Calculated properties

Si dangling bond backed by two C and one O near the interface of SiO2 on the (001) face of 3C-SiC, 0.7 Å into the 3C-SiC from interface 1, total charge 0, reaction: Si• + H2 → Si-H + H by LC-ωPBE (remark: one path at one site in one model; the same calculation in HSE06 missed its lab check) -> initial-state energy on the reaction path, measured from the bare neutral dangling bond and isolated H2 0.31 eV, transition-state energy relative to the isolated neutral dangling bond and gas-phase H2 1.00 eV, ΔEFS vs. DB⁰ + H2(g) 0.87 eV, reaction energy from isolated reactants to isolated products 0.67 eV